DFT results

Q: What does r2SCAN give for IrCa<sub>3</sub>Si<sub>3</sub> in Cmcm?
A: The formation energy is -0.69 eV per atom.

Q: What does r2SCAN give for VCe<sub>3</sub>O<sub>6</sub> in R-3?
A: The formation energy is -3.40 eV per atom.

Q: What does HSE06+D3 give for In<sub>2</sub>CuPSe<sub>2</sub> in I-4m2?
A: The formation energy is -0.45 eV per atom.

Task: estimate the r²SCAN+U result for VIrO<sub>5</sub> in Pnma.
Answer: formation energy -1.52 eV per atom

Task: estimate the r2SCAN result for rock salt CdS.
Answer: formation energy -0.73 eV per atom
As measured, CdS (P63mc) has a formation enthalpy of -154.56 kJ/mol (298 K).

Task: estimate the r²SCAN+rVV10 result for VSe<sub>5</sub> in Cmcm.
Answer: formation energy -0.42 eV per atom

Task: estimate the r²SCAN+rVV10 result for HfSc<sub>3</sub>O in Pm-3m (no spin).
Answer: formation energy -1.15 eV per atom

Q: What does r2SCAN give for Ir<sub>4</sub>TaMg<sub>3</sub> in P4/mmm?
A: The formation energy is -0.62 eV per atom.

Q: What does r²SCAN+U give for NiMg<sub>3</sub>O<sub>4</sub> in Pm-3m?
A: The formation energy is -2.61 eV per atom.

Q: What does r²SCAN+rVV10 give for Zn<sub>2</sub>CdMg<sub>2</sub>Te<sub>5</sub> in C2?
A: The formation energy is -0.72 eV per atom.

Task: estimate the r2SCAN result for Cu2Sb in P4/nmm.
Answer: formation energy 0.03 eV per atom
Experimentally, Cu2Sb (P4/nmm) has a formation enthalpy of -2.74 kcal/mol (298 K).

Q: What does HSEsol give for TaCuAg<sub>2</sub>Te<sub>4</sub> in P-42m?
A: The formation energy is -0.32 eV per atom.

Q: What does r2SCAN give for erbium nickel germanide (Er2NiGe) in Amm2?
A: The formation energy is -0.74 eV per atom.

Task: estimate the HSE06 result for Mg<sub>2</sub>CaSb<sub>2</sub> in P-3m1.
Answer: formation energy -0.85 eV per atom

Task: estimate the r²SCANh result for Ca<sub>2</sub>Ge<sub>3</sub>O<sub>8</sub> in C2/m.
Answer: formation energy -2.37 eV per atom

Task: estimate the r2SCAN result for Sc2TiPt3 in Immm.
Answer: formation energy -1.23 eV per atom